DFT results

* amorphous InGaZnO4 with a low mass density of 5.24 g cm⁻³, O atom (bonded to 2 Ga and 1 Zn; 3.57 Å from the defect) at interstitial H (charge +1; as a hydroxyl; nearest metals Zn at 2.4 Å, Zn at 2.4 Å, In at 2.7 Å, In at 2.7 Å and In at 2.7 Å): LAK on r²SCAN geometries (remark: such values missed their lab check; a learned potential made the glass) C_Q (e²qQ/h) of ¹⁷O 4.26 MHz